Calculated properties

| Compound | Case | Theory | Remark | Result |
|---|---|---|---|---|
| R3m-structured InGaZnO₄ with 7.7×10²⁰ Si atoms per cubic centimeter in place of 6.25% of its Ga atoms | periodically doped crystal, Ga and Zn segregated by layer, neutral dopants, cell held at the pristine r2SCAN size and shape, no spin-orbit interaction | LAK on r2SCAN geometries | not checked against measurements | Fermi level above the conduction band edge (undoped host with as many electrons in rigid bands) 0.971 eV; density of states at the Fermi level (undoped host with as many electrons in rigid bands) 1.5e+21 per eV per cm³ |
| silicon-doped P6₃mc ZnO with 2.08% substitution on the zinc sublattice (8.8×10²⁰ dopant atoms/cm³) | periodic dopants in the neutral charge state, lattice vectors of the r2SCAN-relaxed undoped host, spin-orbit effects omitted | TASK on r2SCAN geometries | not checked against measurements | Fermi level above the conduction band edge (undoped host with as many electrons in jellium) 1.419 eV |
| 3C-SiC:Sb (F-43m, 0.926% of C sites, [Sb] = 4.5×10²⁰ cm⁻³) | periodic dopants in the neutral charge state, lattice vectors of the r2SCAN-relaxed undoped host, spin-orbit effects omitted | r2SCAN meta-GGA | not checked against measurements | Fermi level above the conduction band edge 0.262 eV |
| c-Ge (Fd-3m) at a substitutional P doping level of 6.8×10²⁰ cm⁻³ (atomic fraction 1.56%) | periodically doped with neutral impurities, r2SCAN cell parameters from before doping, excluding SOC, CB edge read at the L point | LAK on r2SCAN geometries | not checked against measurements; the sampled k-points may miss some valleys | Fermi level above the conduction band edge 0.341 eV |